DFT results

BaNiF6 (space group R-3m), +2% uniaxial strain along [1-100]
functional: optB88-vdW
average volume per atom: 13.8 Å3/atom

Au3Ag2In (space group P-6m2)
functional: MS-PBEl
average volume per atom: 18.0 Å3/atom